β-Al0.75Ga1.25O3/β-Al0.25Ga1.75O3 heterostructure (substrate: β-Al0.25Ga1.75O3(010)) by a dielectric-dependent hybrid + SOC => electron barrier from the first layer into the second -0.535 eV, calculated first layer's gap 5.85 eV, calculated second layer's gap 5.31 eV